Computed values

Task: estimate the r²SCAN+rVV10 result for C₁₂H₁₆B₂Mg [P2₁/c].
Answer: electron effective mass for density of states calculations 7.7 m_0, 300 K effective density of conduction-band states N_C 5.4e+20 per cm³, energy separation to the next conduction band 0.00 eV, hole effective mass m_h* 6.4 m_0, m_h* (DOS) 5.9 m_0 and effective density of states at the valence band edge at 300 K 3.6e+20 per cm³

Task: estimate the r²SCAN+rVV10 result for TlInP₂S₇ [C2].
Answer: electron effective mass for density of states calculations 1.2 m_0, 300 K effective density of conduction-band states N_C 3.4e+19 per cm³, energy separation to the next conduction band 0.59 eV, hole effective mass m_h* 1.4 m_0, m_h* (DOS) 2.4 m_0 and effective density of states at the valence band edge at 300 K 9.6e+19 per cm³

Q: What does r²SCAN+U give for Sr₂ZrVO₆ [P1̄]?
A: The electron effective mass for density of states calculations is 2.0 m_0, the 300 K effective density of conduction-band states N_C is 7.3e+19 per cm³, the energy distance to the next-lowest conduction band with the same spin orientation is 0.11 eV, the hole effective mass m_h* is 8.8 m_0, the m_h* (DOS) is 19 m_0 and the effective density of states at the valence band edge at 300 K is 2.2e+21 per cm³.

Q: What does DFT (r2SCAN) give for Ca₂Cu₂ThS₅ [C2/m]?
A: The electron effective mass for density of states calculations is 0.84 m_0, the 300 K effective density of conduction-band states N_C is 1.9e+19 per cm³, the energy separation to the next conduction band is 0.95 eV, the hole effective mass m_h* is 1.9 m_0, the m_h* (DOS) is 3.3 m_0 and the effective density of states at the valence band edge at 300 K is 1.5e+20 per cm³.

Q: What does DFT (r2SCAN) give for Y2O2(O2) [C2/m]?
A: The electron effective mass for density of states calculations is 2.2 m_0, the 300 K effective density of conduction-band states N_C is 8e+19 per cm³, the energy separation to the next conduction band is 0.51 eV, the hole effective mass m_h* is 2.1 m_0, the m_h* (DOS) is 4.8 m_0 and the effective density of states at the valence band edge at 300 K is 2.6e+20 per cm³.

Task: estimate the DFT (r2SCAN) result for K₃SeBrF₆ [P4/mbm].
Answer: electron effective mass for density of states calculations 4.6 m_0, 300 K effective density of conduction-band states N_C 2.5e+20 per cm³, energy separation to the next conduction band 0.00 eV, hole effective mass m_h* 13 m_0, m_h* (DOS) 9.6 m_0 and effective density of states at the valence band edge at 300 K 7.4e+20 per cm³

Task: estimate the r²SCAN+rVV10 result for PaOTeI [R3m].
Answer: electron effective mass for density of states calculations 7.9 m_0, 300 K effective density of conduction-band states N_C 5.5e+20 per cm³, energy separation to the next conduction band 0.42 eV, hole effective mass m_h* 1.0 m_0, m_h* (DOS) 2.0 m_0 and effective density of states at the valence band edge at 300 K 7.2e+19 per cm³

Task: estimate the DFT (r2SCAN) result for K₃Tl₂RhO₆ [C2/m].
Answer: electron effective mass for density of states calculations 0.71 m_0, 300 K effective density of conduction-band states N_C 1.5e+19 per cm³, energy separation to the next conduction band 1.65 eV, hole effective mass m_h* 4.3 m_0, m_h* (DOS) 7.3 m_0 and effective density of states at the valence band edge at 300 K 4.9e+20 per cm³